Computed values

1. Ge(110), with one F on each top Ge atom, etch step (*Ge)GeF3 + Br(g) → *Ge• + GeBrF3(g) (Br• breaking the last Ge-Ge back bond; once the site has reacted with 2 F2), 1.36 nm² cell: HSE06-D3(BJ)//r2SCAN+rVV10 (remark: not checked against measurements; other bonds change too) energy change on desorption of the gaseous product 0.50 eV
2. amorphous InGaZnO4 with 6.9 OH per nm², reaction O-H* + Si2H6 → O-SiH3* + SiH4 (first ligand exchange), 1.16 nm² cell: r2SCAN+rVV10 (remark: one patch of a glass that a learned potential made) q_Hirshfeld(reacting H) at the TS 0.10 e, vacuum-aligned highest occupied eigenvalue of the slab in the final state without any gas-phase product -5.91 eV, slab ε_LUMO referenced to the vacuum level (after the step, any evolved gas removed) -4.09 eV, Δμz per cell (z outward, surface after the step minus surface before, any gaseous product removed) -0.07 e Å
3. outward N diffusion at the Si/Ti-terminated (131) facet of C54-TiSi₂, axes a < b < c, 1.4 N atoms/nm², from its most stable site 2.15 to 4.3 Å deep to that up to 2.15 Å deep: r2SCAN+rVV10 on rescaled rev-vdW-DF2 geometries (remark: not checked against measurements; not the effective barrier, as the route passes a lower minimum that would trap the atom) transition-state energy relative to the initial state, excluding zero-point energy 0.83 eV
4. bare Cu2O(111), C atom (in C3H9Si; bonded to 3 H and Si, and to Cu of the surface) of reacted SiMe3Cl (split into C3H9Si (on Cu and O) and Cl (on Cu)), coverage 0.81 per nm²: r2SCAN ΔSCF on r2SCAN+rVV10 geometries (remark: not checked against measurements; another termination may be more stable; the surface is metastable, as it has a lower form; includes a rearrangement of the slab; other products may be lower) C 1s binding energy minus that of C bonded to 3 H and one Si in Si(CH3)3Cl gas -0.45 eV, initial-state effect on the C 1s CLBE shift, referenced to C bonded to 3 H and Si in SiMe3Cl vapor 1.61 eV, final-state (screening) part of the C 1s shift relative to C bonded to 3 H and Si in gaseous SiMe3Cl -2.06 eV
5. amorphous In-Ga-Zn oxide (In:Ga:Zn = 5:1:6), O atom (bonded to 1 In and 3 Zn; 3.39 Å from the defect) at interstitial H (charge +1; as a hydroxyl; nearest metals In at 2.6 Å, In at 2.7 Å, In at 2.7 Å, Zn at 2.9 Å and Ga at 2.9 Å): LAK on r2SCAN geometries (remark: such values missed their lab check; a learned potential made the glass; includes a lasting rearrangement of the glass; the sign means little, as η is near 1) ¹⁷O NMR quadrupolar coupling parameter C_Q -2.03 MHz
6. AlN, substitutional B on the Al site neighboring substitutional Si on the Al site (B_Al–Si_Al), charge +1, C1 symmetry, local vibrational mode: the 3rd highest of 4, mostly of atoms other than the defect's B and Si, in a phonon gap: DFT-r2SCAN mode kinetic energy fraction on N at 1.55 Å from the defect's B 0.28, fractional contribution to the mode's kinetic energy from the larger contributor of 2 nitrogen atoms 1.56 Å from the defect's boron 0.10, mode KE fraction on one nearby N 0.07, mode kinetic energy fraction on N at 1.79 Å from the defect's Si 0.06, fraction of the mode's kinetic energy on an N atom 1.56 Å from the defect's B (smaller fraction of 2 such atoms) 0.03, mode kinetic energy fraction on N at 1.72 Å from the defect's Si 0.02
7. VN (P6̄m2), Cl in an interstitial position (Clᵢ), most stable site, Cl takes a site of N and pushes that atom out, Cl next to 6 V and 9 N, host N displaced off the lattice sites, Cl taken from Cl2 gas: PBEsol on rescaled r2SCAN geometries (remark: not checked against measurements; the lowest interstitial has a host atom off its site, which may take a high barrier to reach; in the undisturbed crystal it would dissolve less, bind to vacancies much more strongly and perhaps move faster; the small cell strains the interstitial, raising its energy) energy of solution ΔE_sol (ZPE not included) 8.27 eV, solution energy including r2SCAN zero-point energy 8.34 eV
8. bilayer of a-HfO₂ on top of a-In₃GaZn₂O₈, Hf atom (bonded to 6 O at 2.04 to 2.24 Å and 1 Hf at 3.73 Å; 2.1 Å from the defect's centre; 6.0 Å into the amorphous HfO2 from the other interface) at an O vacancy (charge 0; 4.4 Å into the amorphous HfO2 from the interface) in a stack: DFT-HSE06 (remark: one small model of the interface) IAO-derived net atomic charge q(Hf) in the ground state 1.26 e
9. an extra C atom in amorphous Ta36Si14N50, in one cell, at the most stable site, with nearby atoms Si 1.84, Ta 2.16, Ta 2.19, Ta 2.19, Ta 2.25 Å away: DFT-r2SCAN (remark: a most stable site has a host atom moved to another place, and a lower one may have been missed; a learned potential made the glass) ν_min of the three C modes (host fixed) 478 1/cm, C local vibrational mode (LVM) frequency (middle of three, fixed host) 637 1/cm, carbon vibrational wavenumber in the fixed host (highest of three modes) 813 1/cm
10. amorphous oxide of In and Ga in the atomic ratio 2:1, In atom (bonded to 6 O; 3.84 Å from the defect) at an O vacancy holding one H (charge -1; as H on metal; the missing O was bonded to 3 In and 1 Ga; nearest metals In at 1.9 Å, Ga at 2.1 Å, In at 2.1 Å, In at 2.6 Å and In at 3.3 Å): LAK on r2SCAN geometries (remark: such values missed their lab check, which had only other elements; a learned potential made the glass; the structure isn't a minimum in HSE06; it may ionize in a larger cell; metals trap two of the electrons, and in HSE06 such forms are almost never as stable as charge +1) C_Q(¹¹⁵In) 244 MHz
11. clean Pt(111), surface Pt atom (bonded to H and 9 Pt; level with the adsorbate-free surface's top heavy atom; one of 4 alike) beside the adsorbed product of the step H2 → H* + H* (H2 dissociates at a bond to H), coverage 0.94 per nm²: r2SCAN+rVV10 (remark: the program warned about the relaxation's electronic state; the product may have lower forms) Pt-H bond distance 1.85 Å, smallest bond length d(Pt–Pt) 2.73 Å, largest bonded Pt–Pt distance 2.88 Å
12. Te-doped InN (P63mc, 6.25% of N sites substituted, 2.0×10²¹ cm⁻³), periodic array of neutral dopants, at the undoped r2SCAN lattice, no spin-orbit coupling: HSE06 on r2SCAN geometries (remark: not checked against measurements) ratio of free-electron concentration to dopant concentration 1, calculated undoped host band gap 0.668 eV
13. 2H-MoS₂, substitutional F on the S site neighboring substitutional O on the S site (F_S–O_S), 2H polytype, at the measured lattice, charge 0, Cs symmetry, local vibrational mode: the 2nd highest of 4: DFT-HSE06 vibrational frequency in the harmonic approximation 519 1/cm
14. hydroxylated monoclinic ZrO₂ (1̄11) with a bridging OH density of 4.5 nm⁻², reaction O-AlMe(OiPr)* + H2O → O-Al(OH)(OiPr)* + CH4 (co-reactant's ligand exchange; following O-H* + AlMe2(OiPr) → O-AlMe(OiPr)* + CH4; the grafted Al is bonded to two O of the surface), 1.33 nm² cell: HSE06-D3(BJ)//r2SCAN+rVV10 slab ε_LUMO referenced to the vacuum level (after the step, any evolved gas removed) -1.35 eV
15. interface model of monoclinic HfO₂(001) on a-SiO₂, Si atom (bonded to 3 O at 1.56 Å; 2.5 Å from the defect's centre; 3.8 Å into the amorphous SiO2 from the interface) at an O vacancy (charge +2; 4.6 Å into the amorphous SiO2 from the interface) in a stack: DFT-HSE06 (remark: one small model of the interface) IAO-derived net atomic charge q(Si) in the ground state 1.89 e
16. S vacancy with added F near the interface of amorphous SiO₂ on monolayer MoS₂, 1.5 Å into the monolayer MoS2 from interface 1: HISS (remark: one site in one model; not checked against measurements) passivation reaction energy (negative = exothermic) with F₂ molecules as the reservoir, EF at mid-gap of monolayer MoS₂ -3.79 eV, passivation reaction energy (negative if exothermic) from HF, releasing 1/2 H2 (Fermi level at mid-gap of monolayer MoS2) -0.75 eV